First-principles data

| compound | space group | case | theory | remark | result |
|---|---|---|---|---|---|
| Sc2SeS | R3m | - | PET-OMat-S (machine-learned potential) | - | ΔHf -1.76 eV per atom |
| AlGa3N4 | R3m | - | PET-OMAD-S+D3(BJ) (machine-learned potential) | without LO-TO splitting | highest Γ-point phonon frequency 774 cm-1 |
| Hf2N | Pnnm | - | OFR2 | - | theoretical band gap 0.00 eV |
| GaInZnGeN4 | Pm | - | HISS+SOC | - | theoretical band gap 2.05 eV |
| SnCdCu2SeTe3 | Cm | +1.5% uniaxial strain along [010] | MACE-MPA-0 (machine-learned potential) | - | average volume per atom 29.9 Å3/atom |
| pyrite-type MgO2 | - | -3% biaxial strain in the (001) plane | HISS | - | average volume per atom 8.9 Å3/atom |
| CsHTe3 | P21 | - | r2SCAN | - | minimum optical phonon frequency ω_min at the Γ point (imaginary modes negative) 18.52 cm-1; average electronic part of the relative permittivity 5.924; directionally averaged long-wavelength refractive index 2.434 |
| TaK7O6 | R3 | - | MACE-MPA-0+D3(BJ) (machine-learned potential) | without LO-TO splitting | highest Γ-point phonon frequency 617 cm-1 |
| MoZnF6 | R-3 | - | WC | - | largest local magnetic moment (spin contribution) 1.067 μB |
| Mg2V3O8 | P63mc | on the lattice of Mg2Mo3O8 | vdW-DF-cx | - | largest local magnetic moment (spin contribution) 0.969 μB |
| Hg3Cd2SSe4 | R3m | - | Hartree-Fock+SOC | - | average volume per atom 30.4 Å3/atom |
| α-Mg2C3 | - | -3.6% biaxial strain in the (001) plane, other dimensions held | LDA | - | strain energy Es 27.14 meV per atom; average in-plane normal stress (+ tensile, − compressive) -10.64 GPa |
| Al2B6N5P3 | P3m1 | -1.5% biaxial strain in the (0001) plane | r2SCAN | - | average volume per atom 9.1 Å3/atom |
| ZrHf3Na2N6 | Cm | - | r2SCAN | - | ΔHf -1.65 eV per atom |
| Zr2Hf2O | P-3m1 | - | LDA | - | average DOS within approximately ±0.2 eV of the Fermi level 0.841 states/eV per atom |
| TaKF6 | Fm-3m | - | r2SCAN | - | theoretical minimum direct band gap 7.256 eV |
| Sn2Be2PAs3 | C2 | - | PET-OMAD-S (machine-learned potential) | - | average volume per atom 21.3 Å3/atom |
| GeSb2Se2Te2 | R-3m | - | r2SCAN | - | average volume per atom 27.3 Å3/atom |
| VTi2SiC4 | P3m1 | -0.5% uniaxial strain along [11-20] | r2SCAN | - | avg. transverse strain εT 0.145 % |
| LiO8 | C2/m | - | HSE06+D3(BJ) | - | theoretical band gap 0.00 eV |
| VTi5CN5 | P3m1 | - | PBEsol | - | ΔHf -1.64 eV per atom |
| Al3W3Nb2TaTi3 | Imm2 | +2% biaxial strain in the (001) plane, other dimensions held | r2SCAN | - | minimum optical phonon frequency ω_min at the Γ point (imaginary modes negative) 77.65 cm-1 |
| Tl2Cu6Se3S | Cm | - | r2SCAN | - | ΔHf -0.25 eV per atom |
| PdMnHf2 | Fm-3m | - | PET-OMat-S (machine-learned potential) | - | Voigt–Reuss–Hill shear modulus 48.20 GPa; E_Hill 130.9 GPa; elastic modulus C11 211.3 GPa; elastic modulus C12 125.1 GPa; elastic modulus C44 51.90 GPa; Poisson's ratio from the Hill-averaged bulk and shear moduli 0.358 |